With r²SCAN, we obtain for Pd2Sc3Si4 (C2/m) an atomic volume of 16.8 Å³ per atom.
Calculations on Mn2CaSr3O5S2 (I-4m2) with r²SCAN yield a formation energy of -2.50 eV atom⁻¹.
Calculations on In4P6N12S (Cm) with r²SCAN yield a principal component of the electric field gradient at the sulfur site of -14.2 ×10²¹ V/m², a η of the EFG at S of 0.94, a size of the S NMR quadrupolar coupling CQ of 23.8 MHz and a highest ν_NQR(S) of 13.5 MHz.
With r²SCAN, we obtain for Ru2Ca (Cmcm) a Ru–Ru nearest-neighbor distance of 2.46 Å and a closest Ca–Ru contact distance of 3.06 Å.
With r²SCAN, we obtain for NpMg2AgO6 (R3) an average electron effective mass of 34.00 m_0.
With r²SCAN, we obtain for AlCo2Y2 (Immm) an interband imaginary permittivity ε″ at 0.5 eV of 40, an interband imaginary permittivity ε″ at 0.75 eV of 29, an interband imaginary permittivity ε″ at 1 eV of 31, an interband imaginary permittivity ε″ at 1.25 eV of 31, an interband imaginary permittivity ε″ at 1.5 eV of 25 and an interband imaginary permittivity ε″ at 2 eV of 18.
Calculations on C3H10NO3P (P21) with r2SCAN+rVV10 yield a hole effective mass along b of 8.0 m_0.
Calculations on L12 Rh3Zr with r²SCAN yield an elastic constant C11 of 345 GPa, an elastic constant C12 of 173 GPa and an elastic constant C44 of 151 GPa.
Calculations on CsKCa2Sb2 (P4mm) with r2SCAN+rVV10 yield an average electron effective mass of 0.70 m_0.
Calculations on CaLa3GaSi3 (Pmm2) with r²SCAN (remark: metallic, and in good metals electrons carry most of the heat) yield a bulk modulus divided by modulus of rigidity of 1.56, a longitudinal wave velocity of 4.86 km s⁻¹, a transverse sound velocity of 2.86 km s⁻¹, a mean sound velocity vm of 3.17 km s⁻¹, a θ_Debye of 319 K and a theoretical minimum κL of 0.67 W/m·K.
Calculations on LaMg6Zn4 (P-6m2) with r²SCAN yield a Fermi-level DOS projected onto La 5d orbitals (per eV per La atom) of 0.79, a Fermi-level DOS projected onto La 4f orbitals (per eV per La atom) of 0.090 and a Fermi-level DOS projected onto Zn 3d orbitals (per eV per Zn atom) of 0.003.
With r²SCAN, we obtain for Ni3Sb2Se2 (C2/m) an absorption cross section per particle volume (C_abs/V) for a small sphere immersed in water, 400 to 700 nm of 18 μm²/μm³ and an absorption cross section per particle volume (C_abs/V) for a small sphere immersed in water, 700 to 1350 nm of 4.8 μm²/μm³.
Calculations on Hf4NiGe4 (C2/m) with r²SCAN yield a principal component of the electric field gradient at the nickel site of -4.27 ×10²¹ V/m², a η of the EFG at Ni of 0.71, a size of the Ni NMR quadrupolar coupling CQ of 16.7 MHz and a highest ν_NQR(Ni) of 9.04 MHz.
Calculations on Hf3ZrFe4 (P4/mmm) with r²SCAN yield a bulk modulus of 146 GPa.
Calculations on GaNi2Ca (P63/mmc) with r²SCAN yield a bulk modulus of 74 GPa.
Calculations on C17H12FN3OS2 (P-1) with r2SCAN+rVV10 yield an avg. Bader charge (C) of 0.19 e, an avg. Bader charge (H) of 0.08 e, an avg. Bader charge (O) of -1.22 e, an avg. Bader charge (N) of -0.92 e, an avg. Bader charge (S) of 0.21 e and an avg. Bader charge (F) of -0.69 e.